Within MS2, a (100)-oriented film of AuRbS (≈10-Å-thick layer) is found to have a computed bandgap energy of 2.24 eV. Al<sub>4</sub>GeO<sub>8</sub>(001) in C2/m (slab thickness = 22.7 Å) was studied in DFT (PBEsol), where its mean distance to the closest neighbouring atom equals 1.801 angstrom, its slab thickness d between the centres of the outermost atoms equals 21.99 angstrom and its minimum nearest-neighbour distance equals 1.725 angstrom. Within DFT (PBEsol), α-Ta<sub>2</sub>C(10-10) (slab thickness = 10.8 Å) is found to have a vacuum work function of 3.17 eV. Within DFT (PBE), ordered Al<sub>0.25</sub>In<sub>0.75</sub>P<sub>0.5</sub>As<sub>0.5</sub> in Pm is found to have an atomic volume of 26.4 Å^3/atom.